Simulation summary

Crystal & Theory & Ta-F separation at the saddle point for the dissociating bond [Å] & ν_imag of the transition state (magnitude, slab frozen) [cm-1] & Bader charge on the adsorbate in the transition state (net) [e] & Change in forward activation energy on including zero-point energy [eV] \\
\hline
the reaction Ta(NH2)F2* → Ta(NH2)F* + F* on N-terminated ε-TaN(10-11) & rev-vdW-DF2 & 3.00 & 96 & -0.06 & -0.02 \\